Calculated properties

Crystal & Symmetry & System & Theory & Electron affinity [eV] & observed \\
\hline
stishovite (SiO$_{2}$) & P4$_{2}$/mnm, tetragonal & (001)-oriented surface, d$_{slab}$ = 12.1 Å & DFT (PBEsol) & 4.2 & SiO2 (amorphous): electron affinity 0.9 eV (298 K) \\
InGaAlAs$_{3}$ & - & (100) surface slab, ~8 Å slab cut parallel to the {100} planes of the tetragonal parent structure & PW91 & 4.1 & - \\
scheelite HfGeO$_{4}$ & - & (001)-oriented surface, d$_{slab}$ = 10.5 Å & DFT (PBEsol) & 4.0 & - \\
monoclinic HfO2 & P21/c & (010) surface, 10.3 Å film & TPSS & 1.6 & HfO2 (phase not stated): electron affinity 2.7 eV \\
tetragonal Cd$_{2}$ZnS$_{2}$Se & I$\bar{4}$m2, tetragonal & (100)-oriented surface, d$_{slab}$ = 6.1 Å & PBEsol+D3 & 3.9 & - \\
trigonal LiNbO$_{3}$ & - & (11$\bar{2}$0)-oriented surface, d$_{slab}$ = 5.1 Å & optB88-vdW & 3.0 & LiNbO3 (R3c): electron affinity 1.5 eV \\
Cs2MoTlF6 & Fm-3m & (110) surface, 6.8 Å film & DFT-LDA & 1.9 & - \\
Ge & - & (111)-oriented surface, hydrogen-terminated film, 10.0 Å thick & HSEsol & 3.9 & - \\
4H-SnS$_{2}$ & - & freestanding sheet, 1L nanosheet & PBEsol+D3(BJ) & 5.2 & SnS2 (P-3m1): electron affinity 4.16 eV (single crystal, 300 K, slight surface contamination, possible band bending, XPS and IPES) \\